compound, space group, system, experiment, theory, remark, result
cubic NaCu2, Fd-3m, "point defect Pb_Na, sublattice concentration 1/8", -, PBEsol+SOC, doubtful: it includes the strain energy of another functional's geometry, substitution energy -0.24 eV
trigonal Ge3Si2C, P3m1, "point defect Bi_Ge (next to 3 Ge and 1 Si), sublattice concentration 1/12", -, PBEsol, -, N(E) within ~0.4 eV of EF 0.186 states/eV per atom
KNaSbNbO6, F-43m, -, -, GW (G0W0 from PBE), -, theoretical electronic band gap 3.81 eV
W3Se5S, -, freestanding sheet, -, PBEsol, -, E_f -0.64 eV per atom
trigonal ScAlN2(11-20) surface, P3m1, film thickness 8.3 Å, -, PBE, -, average nearest-neighbor distance 1.913 Å; distance between the top and bottom atomic planes of the slab 6.922 Å; min. internuclear distance 1.820 Å
rhombohedral MgCdSe2(11-20) surface, R-3m, film thickness 7.9 Å, -, HSE06@PBE, -, theoretical Eg (direct) 1.391 eV
rhombohedral InGaSSe, R3m, "freestanding sheet, N = 4 layers", -, r2SCAN+D4, doubtful, CBM depth below vacuum 4.49 eV
orthorhombic MoReS4, Pmmn, "freestanding sheet, 1 layer thick", -, PBE, -, N(E) within ~0.2 eV of EF 0.510 states/eV per atom
Mo, Im-3m, -, -, optB86b-vdW, -, N(E) within ~0.2 eV of EF 0.632 states/eV per atom; Fermi velocity averaged over the Fermi surface 7.865 10⁵ m/s
cubic Be4ReGa, F-43m, "point defect Zn_Ga, sublattice concentration 1/4", -, PBEsol, -, N(E) within ~0.4 eV of EF 0.470 states/eV per atom
1T-TiSSe, P3m1, "freestanding sheet, N = 2 layers", -, r2SCAN+SOC, doubtful: it includes the strain energy of another functional's geometry, cleavage energy 0.07 J m⁻²
B-ditantalum pentoxide(0 0 1) surface, C2/c, film thickness 10.7 Å, Ta2O5 (phase not stated): electron affinity 3.3 eV, HSEsol, -, CBM depth below vacuum 5.23 eV
tetragonal FePt2Ni, P4/mmm, -, -, LDA, -, N(E) within ~0.2 eV of EF 1.193 states/eV per atom; Fermi velocity averaged over the Fermi surface 3.231 10⁵ m/s; degree of spin polarisation around EF -37.69 %; largest atomic spin magnetic moment 2.892 Bohr magnetons
Cd2SSe, R-3m, "As substituting for S, 12.5% As", -, PBE, "doubtful: the average over energy may be far from the value at the Fermi level itself, and can even change the other way", N(E) within ~0.4 eV of EF 0.186 states/eV per atom
cubic AgCuNiSn(1 1 0) surface, F-43m, film thickness 4.4 Å, -, r²SCAN, -, γ_surf 0.94 J m⁻²
ZnWO4, P2/c, "(001) surface, 5.0 Å film", -, PBE, -, CBM depth below vacuum 3.98 eV